Calculated properties

HSE06 predicts that AgAuGa$_2$Se$_4$ (space group P2/m, no. 10) (remark: doubtful: it includes the strain energy of another functional's geometry) has a ΔH$_{mix}$ relative to AuGaSe$_2$ (P42/m) and AgGaSe$_2$ (P42/m) of 0.672 meV per atom.